Calculated properties

BeZnO2 (P3m1), -1.5% uniaxial strain along [1-100] by GGA-PBE -> avg. transverse strain εT 0.432 %
CoAgCu2 (Pmm2), +1.6% uniaxial strain along [001] by GGA-PBEsol (remark: doubtful) -> avg. transverse strain εT -0.493 %